compound	symmetry	system	method	theoretical band gap Eg [eV]
MnCuSrTe3 (001) surface	#11	9.0-Å-thick slab	optPBE-vdW	0.00
InAl	#51	-	LDA	0.00
ReTa2S5Se	#8	-	HISS+SOC	0.00
FeMnAs	#189	-	HSE06	0.00